Simulation summary

Within HSE06, a neutral Zr-site vacancy (V_{Zr}) (site 3 of 5) in Hf2Zr5C3N4 in No. 8 (42 atoms/cell) is found to have a density of electronic states g(E) within roughly 0.4 eV on either side of the Fermi level of 0.181 states/eV per atom.

Within HSE06+D3, Al2SnI2Br4 in No. 1 is found to have an atomic volume of 38.2 Å^3/atom.

LaAuZn2In in No. 119 was studied in r²SCAN, where its atomic volume equals 21.4 Å^3/atom.

Within HISS, a (10-10)-oriented Y2NO surface in No. 166 (film thickness 9.8 Å) (remark: doubtful: it includes the strain energy of another functional's geometry) is found to have an E_surf of 1.73 J m⁻².

A (10-10) film of RhPdAs (about 11 Å thick (on the ordered crystal's own axes), with Ni for the outermost Pd) was studied in SOGGA, where its work function φ equals 4.71 eV.

Within LDA, Si substituting for Sb (3-fold site) in stibnite Sb2S3 in Pnma (1 in 16) (remark: doubtful) is found to have a calculated width of the largest electronic gap close to EF of 0.517 eV. Experiment gives undoped Sb2S3 (antimonite, Pnma) a band gap of 1.7 eV.

Within PBEsol, Zn substituting for Au (Zn_{Au}) (site 4 of 5) in Sr4Au5Ge3 in No. 8 (1 out of 15) is found to have a density of electronic states g(E) within roughly 0.4 eV on either side of the Fermi level of 0.345 states/eV per atom.

A neutral Sb-on-Ta antisite in Ta6GaSb in Pm-3 (32-atom cell) was studied in r²SCAN, where its mean outward displacement of first-shell atoms from the defect site equals 0.065 Å and its largest displacement magnitude among host-lattice atoms equals 0.155 Å.

Cu substituting for Cr (Cu_{Cr}) in MgCrPd6 in No. 47 (1 out of 4) was studied in BEEF-vdW (remark: doubtful: it includes the strain energy of another functional's geometry), where its ΔE_sub equals 1.73 eV.

Within TASK, a (11-20)-oriented LaTiNi2Ge2 surface in No. 164 (film thickness 6.1 Å) is found to have a work function φ of 3.30 eV.

Np2Rh2In in No. 127 was studied in PBEsol+D3(BJ)-ATM, where its magnetization M equals 1.34 μB/atom.

Within HISS, a (11-20)-oriented KGdS2 surface in No. 166 (film thickness 4.0 Å) is found to have a magnetization M of 1.75 μB/atom.